Simulation summary

According to DFT (r2SCAN), rhombohedral Sc-Hf-Pd compound Sc3HfPd4 (space group R-3m) has a real dielectric function ε_1(633 nm) of -5.2 and an ε″(633 nm) of 6.4.
According to DFT (r2SCAN), orthorhombic titanium tungsten arsenide TiWAs2 (space group Imm2) has an elastic stiffness constant C44 of 98.2 GPa, an elastic stiffness constant C55 of 93.7 GPa and an elastic stiffness constant C66 of 169 GPa.